Calculated properties

- IrMoTi3 (Cmcm): r²SCAN modulus of rigidity (G) 87.0 GPa, Young's modulus 225 GPa, Poisson's ratio (μ) 0.29, crystallographic density Dx 9.19 g/cm³, bulk modulus of elasticity 178 GPa, universal anisotropy index (5G_V/GR + KV/KR − 6) 0.27
- Ta2PdAl3 (P63/mmc): r²SCAN modulus of rigidity (G) 116 GPa, Young's modulus 287 GPa, Poisson's ratio (μ) 0.24, crystallographic density Dx 9.88 g/cm³, bulk modulus of elasticity 181 GPa, universal anisotropy index (5G_V/GR + KV/KR − 6) 0.02
- Cr5KS8 (C2/m): r²SCAN modulus of rigidity (G) 39.1 GPa, Young's modulus 96.7 GPa, Poisson's ratio (μ) 0.24, crystallographic density Dx 3.55 g/cm³, bulk modulus of elasticity 59.4 GPa, universal anisotropy index (5G_V/GR + KV/KR − 6) 0.46
- La8As3PSe4 (R-3m): r2SCAN+rVV10 modulus of rigidity (G) 42.1 GPa, Young's modulus 106 GPa, Poisson's ratio (μ) 0.26, crystallographic density Dx 6.12 g/cm³, bulk modulus of elasticity 74.2 GPa, universal anisotropy index (5G_V/GR + KV/KR − 6) 1.4
- Ir9TaSc2 (P4/mmm): r²SCAN modulus of rigidity (G) 153 GPa, Young's modulus 391 GPa, Poisson's ratio (μ) 0.27, crystallographic density Dx 18.5 g/cm³, bulk modulus of elasticity 288 GPa, universal anisotropy index (5G_V/GR + KV/KR − 6) 0.71
- Hg2Pt (P4/mmm): r²SCAN modulus of rigidity (G) 28.9 GPa, Young's modulus 79.0 GPa, Poisson's ratio (μ) 0.37, crystallographic density Dx 14.8 g/cm³, bulk modulus of elasticity 96.6 GPa, universal anisotropy index (5G_V/GR + KV/KR − 6) 2.3 [experiment: density = 15.6 g/cm³ (Hg2Pt type, tetragonal, calculated from lattice parameters)]
- ZrCrSbO6 (P42nm): r2SCAN+U modulus of rigidity (G) 104 GPa, Young's modulus 269 GPa, Poisson's ratio (μ) 0.29, crystallographic density Dx 5.78 g/cm³, bulk modulus of elasticity 211 GPa, universal anisotropy index (5G_V/GR + KV/KR − 6) 1.5
- Y4GeSbSe2 (P2/m): r2SCAN+rVV10 modulus of rigidity (G) 47.8 GPa, Young's modulus 118 GPa, Poisson's ratio (μ) 0.23, crystallographic density Dx 5.71 g/cm³, bulk modulus of elasticity 73.4 GPa, universal anisotropy index (5G_V/GR + KV/KR − 6) 0.68